Simulation summary

Formula  Symmetry  Case  Theory  Result
(11-22)-oriented hexagonal ScPtSn surface  P-62c  terminated by Pt over Sn and, on the other side, terminated by Pt over ScPt  r2SCAN  average surface formation energy 1.15 J/m2; average isotropic surface stress (positive = tensile) 1.7 N/m
BaAg2  P6/mmm  (0001) surface, ending in Ba over 2 Ag and, on the other side, ending in 2 Ag over Ba  r2SCAN  average surface formation energy 0.69 J/m2; average isotropic surface stress (positive = tensile) 0.4 N/m
(001)-oriented orthorhombic Eu3Pd4As4 surface  Pmmm  terminated by Pd over As and, on the other side, terminated by Eu over As  r2SCAN  average surface formation energy 1.07 J/m2; average isotropic surface stress (positive = tensile) 0.1 N/m
(001)-oriented triclinic ZnInGaTe3S surface  P1  terminated by half a layer of Ga over 2 Te and, on the other side, terminated by half a layer of Ga over Te  r2SCAN+rVV10  average surface formation energy 0.63 J/m2; average isotropic surface stress (positive = tensile) 0.6 N/m
(1-32)-oriented triclinic Lu4Zr3O12 surface  P1  terminated by O over Lu4Zr3O11 and, on the other side, terminated by Lu4Zr3O11 over O  r2SCAN  average surface formation energy 1.46 J/m2; filled surface-state position with respect to the VB maximum 0.61 eV; lowest empty surface level below the bottom of the conduction band 0.34 eV; average isotropic surface stress (positive = tensile) 1.3 N/m
(10-14)-oriented rhombohedral Cu4Ti7S16 surface  R3m  terminated by Cu over Ti4S8 and, on the other side, terminated by CuTi3S8 over 2 Cu  r2SCAN  average surface formation energy 0.42 J/m2; average isotropic surface stress (positive = tensile) 1.0 N/m
(110)-oriented tetragonal Mg2InGa2 surface  P4/mbm  terminated by Mg over 2 In and, on the other side, terminated by Ga over Mg2Ga2  r2SCAN  average surface formation energy 0.62 J/m2; average isotropic surface stress (positive = tensile) 1.2 N/m
BaRhIrO6  P312  (10-11) surface, ending in 2 O over Rh and, on the other side, ending in 2 O over Ir  r2SCAN  average surface formation energy 0.81 J/m2; average isotropic surface stress (positive = tensile) 0.2 N/m
(0001)-oriented trigonal V2MoSe2S4 surface  P3m1  terminated by S over V, S, S, V, S and Se and, on the other side, terminated by Se over Mo, Se and S  r2SCAN+rVV10  average surface formation energy 0.13 J/m2; energy per unit area to cleave the crystal 16.3 meV/Å^2; average isotropic surface stress (positive = tensile) 0.0 N/m
(101)-oriented chalcopyrite BeGeP2 surface  -  terminated by half a layer of P over Be  r2SCAN  average surface formation energy 1.28 J/m2; lowest empty surface level below the bottom of the conduction band 0.42 eV; average isotropic surface stress (positive = tensile) 2.7 N/m
(100)-oriented tetragonal Na5CoO2S surface  P4/mmm  terminated by Na2S over Na3CoO2 and, on the other side, terminated by Na3CoO2 over Na2S  r2SCAN  average surface formation energy 0.41 J/m2; filled surface-state position with respect to the VB maximum 0.18 eV; lowest empty surface level below the bottom of the conduction band 0.18 eV; average isotropic surface stress (positive = tensile) 0.3 N/m
(001)-oriented triclinic Cu3GaV4O14 surface  P1  terminated by Cu over O and O  r2SCAN+U  average surface formation energy 0.55 J/m2; average isotropic surface stress (positive = tensile) -0.6 N/m